Calculated properties

With rVV10, we obtain for As₄S₃O (space group P1) (+3% biaxial strain in the (001) plane, other dimensions held) an E(ε) − E(0) of 10.34 meV atom⁻¹ and a direction-averaged in-plane stress σip (positive for tension) of 2.234 GPa. With r2SCAN+rVV10, we obtain for NiCr2SnO6 (space group R3) a highest spin magnetic moment among all atomic sites of 2.591 μB. Calculations on BaPdF₆ (barium hexafluoropalladate(IV)) (space group Fm3̄m) with LDA (VWN) yield a calculated energy band gap of 2.1 eV. Calculations on Cd₇STe₆ (space group R3̄m) with GGA-PBEsol yield an incompressibility of 59 GPa. Calculations on CdTiSeO₆ (space group P312) with RPA@r2SCAN yield a heat of formation of -1.7 eV atom⁻¹. With r²SCAN, we obtain for SiSn (space group Imm2) (-1.5% uniaxial strain along [001]) a distance from Si to its farthest first-shell neighbor of 2.619 Å and an average transverse strain of 0.401 %. With r²SCAN, we obtain for eta-AuSn₄ (space group Ccce) (-1.5% uniaxial strain along [100]) a distance from Au to its farthest first-shell neighbor of 2.903 Å and an average transverse strain of 0.491 %. With BEEF-vdW, we obtain for LiAgGa₂Te₄ (space group I4̄2m) a lowest Γ-point phonon frequency excluding acoustic modes (imaginary reported as negative) of 38.50 1/cm. With r2SCAN+D3(BJ), we obtain for S (elemental sulfur) (space group Cmme) (at 1 GPa) a lowest Γ-point phonon frequency excluding acoustic modes (imaginary reported as negative) of 78.43 1/cm. With r2SCAN+D3(BJ), we obtain for ScPt₂Zn₃ (space group P6/mmm) (+1% biaxial strain in the (0001) plane, other dimensions held) a density of states within about 0.2 eV of the Fermi energy of 0.531 states/eV per atom, an E(ε) − E(0) of 3.189 meV atom⁻¹ and a direction-averaged in-plane stress σip (positive for tension) of 3.103 GPa. With GW (G0W0@r2SCAN), we obtain for HIrS₂ (space group P3m1) a calculated energy band gap of 2.5 eV. With GGA-PBEsol, we obtain for Co₃NiSi₈ (space group Pm3̄m) (+4.5% biaxial strain in the (110) plane, other dimensions held) a resistivity ρ at 300 K of 15 μΩ·cm.